r2SCAN on r2SCAN+rVV10 geometries predicts that a surface O atom (bonded to H and Ge, and to Al of the adsorbate; level with the adsorbate-free surface's top heavy atom) beside the adsorbed product of the step O-H* + AlMe3 → O-AlMe2* + CH4 on dimerized Ge(100) (2×1) fully covered by OH/H pairs, one per dimer, with the OH groups in line along one side of the row (coverage 0.78 per nm²) (remark: the product may have lower forms) has a Bader charge of O (ground state) of -1.37 e and a Bader charge of O (with the core hole, counting its charge) of -0.86 e.

HSE06-D3(BJ)//r2SCAN+rVV10 predicts that the reaction O-ZnCl* + H → O-Zn* + HCl (ligand's removal by a hydrogen atom; following O-H* + ZnCl2 → O-ZnCl* + HCl; the grafted Zn is bonded to one O and one OH of the surface) on α-cristobalite SiO$_2$(101) surface with a single-silanol density of 4.9 nm⁻² (1.63 nm² cell) (remark: not checked against measurements) has an activation barrier (from the adsorbed state) of 0.50 eV, a transition-state energy (relative to the separated reactants) of 0.49 eV, a reverse barrier (from the adsorbed products) of 0.71 eV and an overall barrier (largest rise from any state to a later one, desorption included) of 0.56 eV.

r2SCAN meta-GGA gives interstitial Cl in Al3Li (space group Pm-3m) (remark: not checked against measurements; a lower pair with a displaced host atom isn't counted) a formation energy relative to that of Cl's most stable site (extreme Al-rich limit, where a native defect costs no energy) of 0.85 eV, a formation energy relative to that of Cl's most stable site (extreme Li-rich limit, where a native defect costs no energy) of 0.98 eV and a formation energy relative to that of Cl's most stable site (chemical potentials midway between their two extremes) of 0.92 eV.

PBEsol on HSE06 geometries gives an O vacancy (charge +2; 3.0 Å into the amorphous Al2O3 from the interface; nearest its centre are O at 1.7 Å, Al at 2.1 Å and Al at 2.3 Å) in a stack of amorphous ZrO2 on amorphous Al2O3 (remark: atoms' shifts narrowly missed their lab check; one small model of the interface; includes a wider rearrangement of the stack) an initial-state O 1s binding-energy shift caused by the defect (one atom 2.6 Å from the defect's centre) of 0.65 eV, an initial-state Al 2p binding-energy shift caused by the defect (one atom 2.7 Å from the defect's centre) of 0.10 eV, an initial-state O 1s binding-energy shift caused by the defect (one atom 2.7 Å from the defect's centre) of 0.73 eV, an initial-state O 1s binding-energy shift caused by the defect (one atom 2.8 Å from the defect's centre, the 3rd highest in value of 3 sorts there) of 0.15 eV, an initial-state O 1s binding-energy shift caused by the defect (one atom 2.8 Å from the defect's centre, the 2nd highest in value of 3 sorts there) of 0.62 eV and an initial-state O 1s binding-energy shift caused by the defect (one atom 2.8 Å from the defect's centre, the highest in value of 3 sorts there) of 0.77 eV.

RPBE-D3//r2SCAN+rVV10 gives atomic N adsorbed on GaN(0001), with H on three in four of the top Ga atoms (coverage 0.95 per nm²) (remark: not checked against measurements; the slab has an unscreened polarization field; at best metastable, as a reacted form is lower in r2SCAN+rVV10; a bond of the surface opens) an adsorption energy (negative if bound) of -1.46 eV and an adsorption energy (against half a free N2 molecule) of 3.60 eV.

r2SCAN molecular dynamics gives one impact of a neutral 25 eV Ar atom on Si(100)-(2×1) where each dimer bears one OH on one atom and one H on the other, the OH all on the same side of the row (incident along the normal, aimed at a point 0.1 Å from the highest Si atom, on a line that passes 0.97 Å from H 2.0 Å above the top and 0.73 Å from O 1.5 Å above the top, slab at 0 K) (remark: not checked against measurements; one trajectory, not a mean) an exit angle of the reflected Ar (from the normal) of 11 degrees and a scattering angle of the reflected Ar (from its incident direction) of 169 degrees.

CCSD(T) with measured sublimation enthalpies predicts that the reaction 1/3 [CuCl]3(g) + 1/2 H2(g) → Cu(s) + HCl(g) has a reaction enthalpy at 298 K of 0.10 eV.

r2SCAN meta-GGA gives P on O's site in wurtzite ZnO (space group P63mc) (net spin 1 μB at charge +4 and 0 μB at charge +3) (remark: it has rearranged away from the named sites; one charge is never the lowest (negative U); the same atoms are lower as another defect; an unsure charge correction; one charge would lose its carrier to a band; such energies were too low in their lab check) a vertical emission energy if radiative (electron capture at charge +4) of 0.40 eV and a vertical photoionization energy (hole release from charge +4) of 0.86 eV.

PBEsol on HSE06 geometries predicts that a substitutional Pd impurity at the Ga site (PdGa) in zinc-blende gallium monophosphide (charge 0, spin 3/2, about Td symmetry, nucleus: Ga with 4 P at 2.36 to 2.37 Å, 3.84 Å from the atom with the most spin, mean of 12 alike) (remark: the ground state is unsure) has a net spin on the atom (in its Voronoi cell) of 0.023 electrons.

HSE06-D3(BJ)//r2SCAN+rVV10 with a ωB97M-V cluster correction predicts that the etch step (*N)2SiF2 + HF(g) + H2O(g) → (*N)SiF3 + *NH + H2O(g) (HF breaking the Si-N back bond, with H2O as the proton's relay; once the site has reacted with 1 HF) on NH$_2$/NH-terminated β-Si$_3$N$_4$(10$\bar{1}$0) (4.5 NH$_2$/nm², 4.5 NH/nm²) (1.32 nm² cell) (remark: not checked against measurements) has a co-adsorption energy of both molecules before reaction (negative if bound) of -1.34 eV, a reaction energy (from the separated reactants to the separated products) of -1.07 eV, a reaction energy (from the separated reactants to the adsorbed products, before desorption) of -1.64 eV and a desorption energy of the gaseous product of 0.57 eV.

HSE06 hybrid DFT gives O vacancy decorated with 2 H atoms near the amorphous Al$_2$O$_3$/amorphous SiO$_2$ interface (5.2 Å into the amorphous Al2O3 from interface 1) (remark: one site in one model; not checked against measurements) a binding energy (positive if bound) relative to 2 separate atoms of interstitial H 2.1 Å into the amorphous Al2O3 (Fermi level at the CBM of amorphous Al2O3) of -1.40 eV.

optB86b-vdW gives a bilayer of GaSe-type Ga2SSe (Se-Ga-Ga-S from the bottom) on GaS in AbbA CaaC stacking (sites lettered from the bottom, anions in capitals, strained to a common lattice) (remark: not checked against measurements) a calculated band gap of 1.82 eV.

rev-vdW-DF2 gives the reaction Rh(MeCp)(chd)* → Rh(cyclo[CH2CHCHCHCHCH])(MeCp)* + H* on Rh(211) precovered with 7.9 NH per nm² (1.78 nm² cell, chd: 1,3-cyclohexadiene) (remark: this method missed its lab check on clean surfaces' barriers; the barrier may be too low, as DFT didn't follow the whole path) an activation barrier from the adsorbed reactant of 1.95 eV and an energy of the transition state relative to the gas-phase reactant of 0.95 eV.

PBEsol ΔSCF on HSE06 geometries gives an O atom (bonded to 1 Si at 1.60 Å and 1 Ga at 1.84 Å with an angle of 129°; 2.9 Å from the defect's centre; 1.0 Å into the amorphous SiO2 from the interface) at an N vacancy (charge -1; 0.6 Å into the GaN from the interface) in a stack of SiO$_2$/GaN(1$\bar{1}$00) (remark: atoms' shifts narrowly missed their lab check; one small model of the interface) a core-level O 1s binding-energy shift (relative to the mean line inside the amorphous SiO2 without the defect) of -2.09 eV, an initial-state part of the O 1s shift (relative to the mean line inside the amorphous SiO2 without the defect) of -0.92 eV and a final-state (screening) part of the O 1s shift (relative to the mean line inside the amorphous SiO2 without the defect) of -1.17 eV.

ωB97M-V/SMD//B3LYP-D4 predicts that the third saddle point in the aqueous-phase reaction of F⁻ with the Si-Ge bond of SiF$_3$-Ge(GeH$_3$)$_3$ (SiGe cluster model) (3 further explicit waters, etchant at 1 mol/L, associative path; at this point: Si-Ge breaks) has a Si-Ge Wiberg bond order (bond to the leaving group) of 0.06, an intrinsic atomic orbital charge on the central Si of 2.06 e and an intrinsic atomic orbital charge on the leaving Ge of -0.41 e.

r2SCAN meta-GGA gives a substitutional N impurity at the O site adjacent to a substitutional N impurity at the O site (NO–NO) in periclase (magnesium monoxide) (charge +3, C2v symmetry, atom: one of the defect's two N, with 1 N and 6 Mg as neighbours) a single-atom (Einstein) wavenumber (stiffest axis, with all other atoms held) of 1327 cm-1, a single-atom (Einstein) wavenumber (middle axis, with all other atoms held) of 409 cm-1 and a single-atom (Einstein) wavenumber (softest axis, with all other atoms held) of 325 cm-1.